Calculated properties

Task: estimate the r2SCAN+U ΔSCF, scaled to measurement result for Al2Sr3As4 (C2/c).
Answer: estimated lowest 4f→5d absorption energy of Ce³⁺ 2.09 eV

Task: estimate the DFT (r2SCAN) result for Al4Ni15V (P4/mmm) (remark: the magnetic order is undecided).
Answer: net spin moment 0.1 μ_B/atom

Q: What does HSEsol give for Al32Ge16Te15Se (P-4)?
A: The net spin moment is 0.0 μ_B/atom.

Task: estimate the DFT (r2SCAN) result for ZrTi (Pmma).
Answer: E_f 0.0 eV/atom